Simulation summary

We ran DFT-r2SCAN on B3GaSb4 [#156] and found that its volume is 20 Å³ per atom. We ran r²SCAN+D3(BJ) on In2Ga2S3Se [R3m] (+1% biaxial strain in the (0001) plane) and found that its energy relative to the unstrained cell is 1.691 meV/atom and its mean in-plane stress, positive in tension is 1.077 GPa. When RaSrBr4 [R-3m] is calculated with optB86b-vdW, the volume is 37 Å³ per atom. When Pt5Ge [#2] is calculated with PET-OMAD-S (machine-learned potential), the volume is 15 Å³ per atom. We ran DFT-PBEsol on Sc2InGaN4 [Pm] and found that its computed band gap is 1.6 eV. We ran DFT-PBEsol on CuRhTiSi2 [#119] (fixed ZrRhCuSi2 cell) and found that its resistivity from phonons at 300 K (in the basal plane) is 50.43 μΩ cm, its resistivity from phonons at 300 K (along c) is 43.23 μΩ cm, its electron-phonon coupling constant λ is 0.404 and its electrons' mean free path at 300 K is 3.808 nm. We ran GAM on Ga2Ta3B2 [#71] and found that its computed band gap is 0.0 eV. When ordered Cd0.75Mg0.25S0.75Te0.25 [#160] is calculated with LC-ωPBE (remark: without LO-TO splitting), the highest zone-center phonon is 325 cm⁻¹. We ran PET-OMAD-S (machine-learned potential) on SiO2 (silicon dioxide) [#20] and found that its shear modulus (Hill average) is 25.31 GPa, its Young's modulus (Hill average) is 51.54 GPa, its Poisson's ratio (Hill average) is 0.018, its longitudinal speed of sound in a polycrystal is 4.877 km/s, its transverse speed of sound in a polycrystal is 3.416 km/s and its elastic Debye temperature is 444.5 K. In the lab, SiO2 (amorphous) shows a Young's modulus of 73 GPa (bulk), a longitudinal speed of sound of 5950 m/s, or 5.95 km/s (approximate, in silica optical fiber) and a transverse speed of sound of 3765 m/s (293 K, fused quartz). In the lab, SiO2 (amorphous, fused silica) shows a shear modulus of 32 GPa. In the lab, SiO2 (amorphous, vitreous) shows a Poisson's ratio of 0.17 (298 K). In the lab, SiO2 (α-quartz, P3121) shows a Debye temperature of 558 K (low-temperature limit). When SnCdZnO3 [P-3m1] is calculated with SevenNet-l3i5 (machine-learned potential) (remark: without LO-TO splitting), the highest zone-center phonon is 438 cm⁻¹. We ran RPA@r²SCAN on AlZnAuSc [#216] and found that its formation energy is -0.5 eV per atom. When fluorite-type lead(IV) oxide is calculated with SevenNet-l3i5 (machine-learned potential), the formation energy is -0.7 eV per atom. In the lab, PbO2 (tetragonal, P42/mnm) shows a formation enthalpy of -277.4 kJ/mol (298 K). When ErFe2Si2 [I4/mmm] (+2% biaxial strain in the (001) plane, other dimensions held) is calculated with DFT-HSE06, the spin polarisation near the Fermi level is -4.74 % and the largest spin moment on one atom is 2.985 μB. We ran DFT-PBEsol on SnHfSe4 [#65] and found that its density of states within about 0.2 eV of the Fermi level is 0.189 states/eV per atom. When YNiAl5 [P4/mmm] is calculated with DFT-PBEsol, the elastic constant C33 is 213.1 GPa, the elastic constant C44 is 57.42 GPa, the Poisson's ratio (Hill average) is 0.206, the longitudinal speed of sound in a polycrystal is 6.955 km/s, the transverse speed of sound in a polycrystal is 4.233 km/s and the elastic Debye temperature is 541.8 K. We ran DFT-r2SCAN on Mg3ZnO4 [P-6m2] (-0.75% biaxial strain in the (0001) plane) and found that its strain normal to the (0001) plane is 0.570 %. When Hf3ZrH8 [I4/mmm] is calculated with DFT-PBEsol, the formation energy is -0.6 eV per atom. We ran DFT-PBEsol on Ga3GdO6 [#146] (-1.2% uniaxial deformation along [0001]) and found that its lattice constant a is 5.227 Å, its lattice constant c is 13.51 Å, its density is 7.206 g/cm³, its mean distance to the nearest neighbour is 1.969 Å, its shortest distance from O to its first shell of neighbours is 1.922 Å and its longest distance from O to its first shell of neighbours is 2.194 Å. When ordered Mg0.25Hg0.25Zn0.5Se [#160] is calculated with DFT (LDA), the formation energy is -0.7 eV per atom. We ran rev-vdW-DF2 on NbHf2Se6 [#148] and found that its formation energy is -1.2 eV per atom. When Ge3Si [Pmma] is calculated with DFT-r2SCAN, the lattice constant a is 3.970 Å, the lattice constant b is 3.970 Å, the lattice constant c is 11.19 Å, the density is 4.633 g/cm³ and the mean distance to the nearest neighbour is 2.418 Å. We ran DFT-PBEsol on CdZn3Se2STe [Cm] and found that its hole mass (harmonic mean over directions) is 0.221 m_e, its shear modulus (Hill average) is 23.71 GPa, its Young's modulus (Hill average) is 62.79 GPa, its Poisson's ratio (Hill average) is 0.324 and its longitudinal speed of sound in a polycrystal is 4.120 km/s. We ran optB86b-vdW on In2RhIr [#123] and found that its computed band gap is 0.0 eV. We ran DFT-PBEsol on Zn5RhCa [#123] and found that its density of states within about 0.2 eV of the Fermi level is 0.487 states/eV per atom. We ran DFT-r2SCAN on CuGeBi [P3m1] and found that its density of states within about 0.2 eV of the Fermi level is 0.315 states/eV per atom and its mean Fermi velocity is 9.073 10⁵ m/s. When YLuGe2O7 [C2] is calculated with DFT-HSE06 (remark: doubtful: it includes the strain energy of another functional's geometry), the energy of mixing from Lu2Ge2O7 and Y2Ge2O7 in the C2/m structure is -1.001 meV/atom. When HfV2MoO6 [R3] is calculated with r²SCAN+D3(BJ) (remark: doubtful: the gap is so narrow that the bands may be inverted), the electron effective mass is 4.70 electron masses. When TaZrSeTe3 [#156] (+1% (0001) biaxial strain, out-of-plane dimension fixed) is calculated with r²SCAN+D3(BJ), the lowest optical phonon at the zone centre (negative if imaginary) is 22.71 cm⁻¹. When MgTaRuIr [F-43m] is calculated with PET-OMAD-S (machine-learned potential), the longitudinal speed of sound in a polycrystal is 5.157 km/s, the transverse speed of sound in a polycrystal is 2.844 km/s and the elastic Debye temperature is 383.2 K. When GaMn3Hf2 [#166] is calculated with HISS, the lowest optical phonon at the zone centre (negative if imaginary) is 112.1 cm⁻¹. We ran MS-PBEl on AuRhLa2 [#160] and found that its formation energy is -0.7 eV per atom. We ran TASK on Al6BP7 [R3m] and found that its electron effective mass is 0.20 electron masses.